{"compound": "amorphous Ga-Zn oxide (Ga:Zn = 1:2)", "system": "Zn atom (bonded to 4 O; 3.45 Å from the defect) at interstitial H (charge +1; as a hydroxyl; nearest metals Ga at 2.5 Å, Zn at 2.6 Å, Zn at 2.7 Å, Ga at 2.8 Å and Zn at 3.0 Å)", "method": "LAK on r2SCAN geometries", "remark": "such values missed their lab check; a learned potential made the glass; includes a lasting rearrangement of the glass", "⁶⁷Zn quadrupolar coupling constant C_Q [MHz]": -17.0}
{"compound": "amorphous multicomponent oxide with In, Ga and Zn cations in a mole ratio of 1:3:6", "system": "Zn atom (with a share of the trapped electrons; neighbours O at 1.96, 2.07 and 2.26 Å; nearest metal Zn at 2.45 Å; 1.64 Å from the defect) at an O vacancy (charge 0; the missing O was bonded to 4 Zn; nearest metals Zn at 1.6 Å, Zn at 1.8 Å, Zn at 1.8 Å, Zn at 2.9 Å and Zn at 3.1 Å)", "method": "DFT-r2SCAN", "remark": "such values missed their lab check; a learned potential made the glass", "⁶⁷Zn quadrupolar coupling constant C_Q [MHz]": 21.5, "quadrupole asymmetry parameter η": 0.82}
{"compound": "amorphous Ga-Zn oxide (Ga:Zn = 1:5)", "system": "Zn atom (bonded to 4 O; 3.01 Å from the defect) at an O vacancy (charge +2; the missing O was bonded to 1 Ga and 3 Zn; nearest metals Zn at 2.0 Å, Zn at 2.4 Å, Zn at 2.6 Å, Ga at 2.6 Å and Zn at 3.0 Å)", "method": "LAK on r2SCAN geometries", "remark": "such values missed their lab check; a learned potential made the glass", "⁶⁷Zn quadrupolar coupling constant C_Q [MHz]": -24.4}
{"compound": "amorphous multicomponent oxide with In, Ga and Zn cations in a mole ratio of 1:2:1", "system": "Zn atom (bonded to 4 O at 1.91 to 2.03 Å), defect-free quenched configuration #8", "method": "r2SCAN with semicore states", "remark": "such values missed their lab check; a learned potential made the glass", "⁶⁷Zn quadrupolar coupling constant C_Q [MHz]": 32.6}
{"compound": "amorphous In-Zn oxide (In:Zn = 1:5)", "system": "Zn atom (bonded to 4 O; 3.04 Å from the defect) at an O vacancy holding one H (charge +1; as H on metal; the missing O was bonded to 2 In and 1 Zn; nearest metals Zn at 2.0 Å, In at 2.1 Å, In at 2.5 Å, Zn at 2.8 Å and Zn at 3.2 Å)", "method": "HSE06 on r2SCAN geometries", "remark": "such values missed their lab check; a learned potential made the glass", "⁶⁷Zn quadrupolar coupling constant C_Q [MHz]": 8.8}
{"compound": "amorphous In-Zn mixed oxide with a molar In-to-Zn ratio of 1:2", "system": "Zn atom (bonded to 4 O; 3.28 Å from the defect) at interstitial H (charge -1; as H on metal; nearest metals Zn at 1.6 Å, Zn at 1.7 Å, In at 2.8 Å, Zn at 2.8 Å and Zn at 3.3 Å)", "method": "LAK on r2SCAN geometries", "remark": "such values missed their lab check; a learned potential made the glass; usually not the lowest form at this charge", "⁶⁷Zn quadrupolar coupling constant C_Q [MHz]": -22.5}
{"compound": "non-crystalline InGaZnO4 formed by cooling at 270 kelvin per picosecond", "system": "Zn atom (bonded to 3 O; to 4 O without the defect; 1.91 Å from the defect) at an O vacancy with one H 4.6 Å away (charge +1; as H on metal; the missing O was bonded to 1 In and 3 Zn; the metals nearest to the vacant site are Zn at 1.9 Å, Zn at 2.3 Å, In at 2.6 Å, Zn at 2.9 Å and Ga at 3.2 Å)", "method": "HSE06 on r2SCAN geometries", "remark": "such values missed their lab check; a learned potential made the glass; includes a lasting rearrangement of the glass", "⁶⁷Zn quadrupolar coupling constant C_Q [MHz]": 50.8}
{"compound": "amorphous multicomponent oxide with In, Ga and Zn cations in a mole ratio of 5:1:6", "system": "Zn atom (bonded to 4 O at 1.94 to 2.05 Å), defect-free quenched configuration #7", "method": "r2SCAN with semicore states", "remark": "such values missed their lab check; a learned potential made the glass", "⁶⁷Zn quadrupolar coupling constant C_Q [MHz]": 30.6}
{"compound": "amorphous Ga-Zn oxide (Ga:Zn = 1:1)", "system": "Zn atom (bonded to 4 O; 3.64 Å from the defect) at interstitial H (charge -1; as H on metal; nearest metals Zn at 1.6 Å, Zn at 1.7 Å, Ga at 2.8 Å, Ga at 3.3 Å and Zn at 3.4 Å)", "method": "DFT-r2SCAN", "remark": "such values missed their lab check; a learned potential made the glass; usually not the lowest form at this charge; includes a lasting rearrangement of the glass", "⁶⁷Zn quadrupolar coupling constant C_Q [MHz]": 20.3, "quadrupole asymmetry parameter η": 0.84}
{"compound": "amorphous In-Zn mixed oxide with a molar In-to-Zn ratio of 1:3", "system": "Zn atom (bonded to 4 O at 1.89 to 2.07 Å), defect-free quenched configuration #7", "method": "r2SCAN with semicore states", "remark": "such values missed their lab check; a learned potential made the glass", "⁶⁷Zn quadrupolar coupling constant C_Q [MHz]": -22.4}
{"compound": "amorphous In-Ga-Zn oxide (In:Ga:Zn = 1:4:1)", "system": "Zn atom (bonded to 4 O; to 5 O without the defect; 3.83 Å from the defect) at an O vacancy (charge 0; the missing O was bonded to 2 Ga and 1 Zn; nearest metals Ga at 1.6 Å, Zn at 1.7 Å, Ga at 2.2 Å, Ga at 2.6 Å and In at 3.3 Å)", "method": "DFT-r2SCAN", "remark": "such values missed their lab check; a learned potential made the glass", "⁶⁷Zn quadrupolar coupling constant C_Q [MHz]": 21.6, "quadrupole asymmetry parameter η": 0.35}
{"compound": "amorphous multicomponent oxide with In, Ga and Zn cations in a mole ratio of 2:1:3", "system": "Zn atom (neighbours O at 1.90, 1.93, 1.98 and 2.43 Å; nearest metal Zn at 2.82 Å; 3.81 Å from the defect) at an O vacancy (charge +2; the missing O was bonded to 2 Ga and 1 Zn; nearest metals Ga at 1.4 Å, Zn at 2.2 Å, Ga at 2.5 Å, Zn at 2.7 Å and Zn at 2.8 Å)", "method": "LAK on r2SCAN geometries", "remark": "such values missed their lab check; a learned potential made the glass; includes a lasting rearrangement of the glass", "⁶⁷Zn quadrupolar coupling constant C_Q [MHz]": 34.1, "quadrupole asymmetry parameter η": 0.69}
{"compound": "amorphous In-Ga-Zn oxide (In:Ga:Zn = 4:1:1)", "system": "Zn atom (bonded to 4 O at 1.85 to 2.03 Å), defect-free, quenched sample 7", "method": "r2SCAN with semicore states", "remark": "such values missed their lab check; a learned potential made the glass", "⁶⁷Zn quadrupolar coupling constant C_Q [MHz]": -27.8}
{"compound": "amorphous In-Zn mixed oxide with a molar In-to-Zn ratio of 2:1", "system": "Zn atom (bonded to 4 O; 3.20 Å from the defect) at an O vacancy with one H 2.8 Å away (charge -1; as H on metal; the missing O was bonded to 3 In; the metals nearest to the vacant site are In at 1.4 Å, Zn at 2.0 Å, Zn at 2.4 Å, In at 2.5 Å and Zn at 3.2 Å)", "method": "DFT-r2SCAN", "remark": "such values missed their lab check; a learned potential made the glass; the structure isn't a minimum in HSE06; it may ionize in a larger cell; metals trap two of the electrons, and in HSE06 such forms are almost never as stable as charge +1", "⁶⁷Zn quadrupolar coupling constant C_Q [MHz]": 13.7, "quadrupole asymmetry parameter η": 0.68}
{"compound": "amorphous In-Ga-Zn oxide (In:Ga:Zn = 3:1:1)", "system": "Zn atom (bonded to 4 O at 2.00 to 2.07 Å), defect-free, quenched sample 5", "method": "LAK on r2SCAN geometries", "remark": "such values missed their lab check; a learned potential made the glass", "⁶⁷Zn quadrupolar coupling constant C_Q [MHz]": 9.4}
{"compound": "amorphous Ga-Zn oxide (Ga:Zn = 5:1)", "system": "Zn atom (bonded to 4 O; 3.19 Å from the defect) at an O vacancy (charge +2; the missing O was bonded to 3 Ga; nearest metals Ga at 2.0 Å, Ga at 2.1 Å, Ga at 2.7 Å, Ga at 2.7 Å and Zn at 3.2 Å)", "method": "LAK on r2SCAN geometries", "remark": "such values missed their lab check; a learned potential made the glass", "⁶⁷Zn quadrupolar coupling constant C_Q [MHz]": -27.4}